First-principles data

With r2SCAN, we obtain for bismuth replacing mercury (Bi_Hg) in BeHg2Te3 (Cm, monoclinic) (substitution level 1/12) an a of 7.741 angstrom, a length of lattice vector b of 13.32 angstrom, a length of lattice vector c of 7.228 angstrom, a mean dopant-site bond length (CN = 4) of 3.049 angstrom and a change in average atomic volume of 2.186 %.

With r2SCAN, we obtain for TaVGe (Imma, orthorhombic) an a of 4.948 angstrom, a length of lattice vector b of 5.164 angstrom, a length of lattice vector c of 7.041 angstrom, a volumetric mass density of 11.24 g cm⁻³, an average nearest-neighbor distance of 2.632 angstrom and an average distance d_avg from Ge to the 6 nearest atoms of 2.533 angstrom.

With r2SCAN, we obtain for BaMgAuGe2 (F222, orthorhombic) an a of 6.416 angstrom, a length of lattice vector b of 6.420 angstrom, a length of lattice vector c of 11.23 angstrom, a volumetric mass density of 7.237 g cm⁻³, an average nearest-neighbor distance of 2.819 angstrom and an average distance d_avg from Ge to the 5 nearest atoms of 2.699 angstrom.

With r2SCAN, we obtain for antimony replacing arsenic (Sb_As) (next to 4 Ga) in Ga4AlP3As2 (Cm, monoclinic) (substitution level 1/6) an a of 13.07 angstrom, a length of lattice vector b of 3.940 angstrom, a length of lattice vector c of 9.645 angstrom, a mean dopant-site bond length (CN = 4) of 2.580 angstrom and a change in average atomic volume of 1.636 %.

Calculations on Mn substituting for Mg in post-perovskite MgGeO3 (Cmcm) (1 in 6) with r2SCAN yield an a of 2.820 angstrom, a length of lattice vector b of 9.387 angstrom, a length of lattice vector c of 6.950 angstrom, a mean dopant-site bond length (CN = 8) of 2.272 angstrom and a change in average atomic volume of 1.178 %.

With r2SCAN, we obtain for Zr substituting for Nb (14-fold site) in Ta2Nb2W7Mo (P3m1) (1 in 6) an a of 4.541 angstrom, a length of lattice vector c of 11.11 angstrom, a mean dopant-site bond length (CN = 14) of 2.989 angstrom and a change in average atomic volume of 0.457 %.

In experiments on LiTaO3 (trigonal, R3c), the density is 7.45 g/cm³ (single crystal, 298 K). Calculations on LiTaO3 (lithium tantalate) (Cmcm, orthorhombic) with PBEsol yield an a of 6.589 angstrom, a length of lattice vector b of 7.528 angstrom, a length of lattice vector c of 5.635 angstrom, a volumetric mass density of 5.606 g cm⁻³, an average nearest-neighbor distance of 1.903 angstrom and a smallest interatomic separation of 1.795 angstrom.

When Ba (Im-3m) is measured, the density is 3.594 g/cm³ (at STP). With PBEsol, we obtain for hexagonal close-packed barium an a of 4.336 angstrom, a length of lattice vector c of 7.080 angstrom, a volumetric mass density of 3.956 g cm⁻³, an average nearest-neighbor distance of 4.336 angstrom and a smallest interatomic separation of 4.336 angstrom.

Calculations on hafnium replacing plutonium (Hf_Pu) in PuRu2Si2 (I4/mmm, tetragonal) (substitution level 1/5) with PBEsol yield an a of 4.090 angstrom, a length of lattice vector c of 9.576 angstrom, a mean dopant-site bond length (CN = 16) of 3.128 angstrom and a change in average atomic volume of -1.562 %.

With r2SCAN, we obtain for Ge substituting for As (4-fold site) in CaPdAs2 (P21/m) (1 in 16) an a of 4.257 angstrom, a length of lattice vector b of 4.668 angstrom, a length of lattice vector c of 8.632 angstrom, a mean dopant-site bond length (CN = 4) of 2.512 angstrom and a change in average atomic volume of -0.325 %.

Calculations on indium replacing tin (In_Sn) (4-fold site) in LaAg2Sn2 (P4/nmm, tetragonal) (25% In substitution) with r2SCAN yield an a of 4.580 angstrom, a length of lattice vector c of 11.69 angstrom, a mean dopant-site bond length (CN = 4) of 2.801 angstrom and a change in average atomic volume of -0.778 %.

Calculations on lanthanum replacing yttrium (La_Y) in Y2Pt3NiGe4 (C222, orthorhombic) (substitution level 1/6) with PBEsol (remark: doubtful: the k-mesh, or the interpolation on it, may be too coarse) yield an a of 5.930 angstrom, a length of lattice vector b of 5.921 angstrom and a length of lattice vector c of 10.14 angstrom.

With HSE06, we obtain for aluminum replacing carbon (Al_C) in CsCOF3 (cesium trifluoromethoxide) (P2_1/c, monoclinic) (12.5% Al substitution) an a of 6.099 angstrom, a length of lattice vector b of 7.935 angstrom, a length of lattice vector c of 9.671 angstrom, an average distance from the dopant atom to the nearest neighboring atom of 1.670 angstrom and a change in average atomic volume of 1.713 %.

Calculations on nickel replacing aluminum (Ni_Al) in RuAl2 (I4/mmm, tetragonal) (substitution level 1/18) with r2SCAN yield an a of 3.091 angstrom, a length of lattice vector c of 8.547 angstrom, a mean dopant-site bond length (CN = 14) of 2.777 angstrom and a change in average atomic volume of -0.791 %.

Calculations on Fe16Al11ZnGe4 (I4mm) with r2SCAN yield an a of 5.685 angstrom and a length of lattice vector c of 23.38 angstrom.

With r2SCAN, we obtain for CoPt2Al4 (C2/m, monoclinic) an a of 7.211 angstrom, a length of lattice vector b of 4.170 angstrom, a length of lattice vector c of 7.194 angstrom, a volumetric mass density of 9.074 g cm⁻³, an average nearest-neighbor distance of 2.531 angstrom and an average distance d_avg from Co to the 14 nearest atoms of 2.721 angstrom.

Measurements on NpAl2 (Fd-3m) find a = 7.785 Å (cubic Laves phase). Calculations on NpAl2 (Fd-3m, cubic) with PBEsol yield an a of 7.653 angstrom.

Calculations on MgHgSe2 (P2_1/m, monoclinic) with r2SCAN yield an a of 4.045 angstrom, a length of lattice vector b of 6.863 angstrom and a length of lattice vector c of 7.128 angstrom.

Calculations on gold replacing silicon (Au_Si) in Ir2Si (Pnma, orthorhombic) (substitution level 1/8) with r2SCAN yield an a of 5.282 angstrom, a length of lattice vector b of 4.010 angstrom, a length of lattice vector c of 7.777 angstrom, a mean dopant-site bond length (CN = 7) of 2.641 angstrom and a change in average atomic volume of 2.045 %.

Calculations on platinum replacing germanium (Pt_Ge) in Zr3GeO8 (I-42m, tetragonal) (substitution level 1/4) with HSE06 yield an a of 5.028 angstrom, a length of lattice vector c of 10.45 angstrom, a mean dopant-site bond length (CN = 4) of 1.963 angstrom and a change in average atomic volume of 0.970 %.

With PBEsol, we obtain for rhodium replacing ruthenium (Rh_Ru) in RuCuAl (F-43m, cubic) (substitution level 1/8) an a of 5.610 angstrom, a mean dopant-site bond length (CN = 4) of 2.450 angstrom and a change in average atomic volume of 0.109 %.

Calculations on Ca2MnNi3As4 (C222) with r2SCAN yield an a of 5.850 angstrom, a length of lattice vector b of 5.852 angstrom and a length of lattice vector c of 9.847 angstrom.

With HSE06, we obtain for Fe2HfF8 (I-42m, tetragonal) an a of 4.978 angstrom, a length of lattice vector c of 10.60 angstrom, a volumetric mass density of 5.590 g cm⁻³, an average nearest-neighbor distance of 2.039 angstrom and a smallest interatomic separation of 2.005 angstrom.

With r2SCAN, we obtain for Cd3Zn5S5Se3 (Cm, monoclinic) an a of 27.17 angstrom, a length of lattice vector b of 3.976 angstrom and a length of lattice vector c of 6.969 angstrom.